Simulation summary

According to r2SCAN, Y4GaSiN (Cmcm) has a colour parameter L* of 71, an a* coordinate in CIELAB color space of 5, a b* of 5 and a C*ab of 7.